First-principles data

* NiSi2 (No. 225), freestanding nanowire (growth direction [100], diameter 0.43 nm), 6 atoms per repeat, as Ni2Si4: RPBE on rescaled r2SCAN geometries (remark: partly reconstructed from the ideal cut) smeared DOS at E_F (Fermi level inside the gap) 0.161 states/(eV atom)
* SiH(CH3)2* → SiHCH3* + CH3* on Mo(110): r2SCAN+rVV10//rev-vdW-DF2 (remark: not checked against measurements) reaction energy at infinite separation of the adsorbed species -0.72 eV
* bare α-Al2O3(0001), Cl atom (bonded to Si, and to Al of the surface; one of 2 alike) of intact adsorbed SiH2Cl2, coverage 0.73 per nm²: r2SCAN on r2SCAN+rVV10 geometries (remark: at best metastable, as a reacted form is lower) initial-state Bader charge of Cl (no core hole) -0.77 e, Bader charge on core-ionised Cl, counting the hole's positive charge -0.02 e, extra electrons in the adsorbate's Bader volumes with the core hole relative to the ground state (overestimate of charge transfer) 0.14, range of initial-state Cl 2p3/2 core-level shifts among like atoms (max − min) 0.06 eV
* V2AlC (P63/mmc), Si on Al's site: optB86b-vdW on r2SCAN geometries (remark: not checked against measurements) heat of solution of silicon (references: bulk Si and bulk Al) -0.07 eV
* gas-phase dissociation GeH3(NMe2) → GeH2(NMe2) + H: B2GP-PLYP-D3(BJ)//ωB97X-D3(BJ) (remark: not checked against measurements) bond dissociation energy D_0 3.28 eV
* TaN(10-11) surface reaction Ta(NH)Br4* → TaNBr4* + H* (ε phase, N-terminated slab): r2SCAN+rVV10//rev-vdW-DF2 (remark: this method puts whole depositions too far uphill) reaction energy at infinite separation of the adsorbed species -0.91 eV
* surface reaction NH3_ads + Cl_ads → NH2_ads + HCl_ads on Al-terminated Al3Ti(110): r2SCAN+rVV10//rev-vdW-DF2 (remark: not checked against measurements) reaction energy at infinite separation of the adsorbed species 1.01 eV
* polar o-ZrO2 co-doped on the cation sublattice with Si (6.25%) and Ce (6.25%), stress-free, one quasi-random Zr28Si2Ce2O64 cell: GGA-PBEsol (remark: not checked against measurements) B_H 170 GPa, arithmetic mean of the Voigt and Reuss shear moduli 80 GPa